Simulation summary

When a 2D form of chromium antimony trisulfide (CrSbS$_3$) (+1.2% biaxial strain in its plane) is calculated with PBEsol (remark: doubtful), the work function Φ is 5.06 eV.
When TaNb3Co12 [Pmm2] is calculated with SevenNet-0 (machine-learned potential), the B$_0$ is 200 GPa.
We ran PET-OMat-S (machine-learned potential) on Na$_5$Cd$_2$As$_3$ [#139] and found that its B$_0$ is 30 GPa.
We ran LDA on Pd$_2$AuNiGe$_2$ [#187] (remark: doubtful: it includes the strain energy of another functional's geometry) and found that its ΔE$_f$ is -0.14 eV atom⁻¹.
We ran PBEsol on Ti4CrMoN6 [C2/m] (+3.6% uniaxial strain along [100]) and found that its calculated E$_{gap}$ is 0.00 eV.
When Bi$_2$VAsO$_8$ [#82] (+1.6% biaxial strain in the (110) plane) is calculated with r2SCAN0, the calculated smallest direct gap is 4.665 eV.
We ran PBE on Co$_2$PtPd [#47] and found that its volume per atom is 13.4 Å³/atom.
When AlB$_3$N$_4$ [#160] is calculated with LAK, the hole conductivity effective mass (directional harmonic mean) is 0.857 m_e.